Simulation summary

At the DD-r²SCAN level, C on O's site in wurtzite ZnO (P63mc) (net spin 0 μB at charge +6 and 1 μB at charge +5, in a metastable form at charge +6) (remark: one charge is never the lowest (negative U); an unsure charge correction; one vibration describes it poorly; from an extrapolated curve; such values missed their lab check) shows a Huang–Rhys factor S for relaxation in charge state +5 from the geometry of charge state +6 of 66.
According to HSE06, Pt at an interstitial site in α-aluminum oxide (net magnetization 1 μB (q = -1), 0 μB (q = -2), metastable geometry for q = -1) (remark: one charge is never the lowest (negative U); one vibration describes it poorly; such values missed their lab check) has a Huang–Rhys factor S for relaxation in charge state -1 from the geometry of charge state -2 of 45, an energy of the effective phonon mode at charge -1, 1D configuration coordinate for the -1/-2 transition of 34 meV, a Huang–Rhys factor S for relaxation in charge state -2 from the geometry of charge state -1 of 52, an energy of the effective phonon mode at charge -2, 1D configuration coordinate for the -1/-2 transition of 43 meV, an emission bandwidth at 0 K for electron capture by a center of charge -1 of 0.62 eV and a spectral width of the emission at T = 0 K (h⁺ capture, initial q = -2) of 0.53 eV.